Computed values

formula, symmetry, system, functional, remark, ΔE vs. P21/m order [meV atom⁻¹]
Mo2SSe3, Pmn21, -, PET-OMAD-S+D3(BJ) (machine-learned potential), -, -0.652
SbAsTe3, Pm, Pm order with 67% unlike pairs, Hartree-Fock, doubtful: it includes the strain energy of another functional's geometry, -29.04